Calculated properties

crystal	system	theory	remark	minimum F-Hf distance between adsorbate F and surface Hf [Å]	minimum Cl-O distance between adsorbate Cl and surface O [Å]	largest Δd(Cl-F) on adsorption [Å]
ClF3 adsorbed on the clean m-HfO2(-111) surface	undissociated, 0.76 molecules/nm²	r²SCAN+rVV10	at best metastable, as a reacted form is lower in r2SCAN+rVV10	2.20	1.91	0.216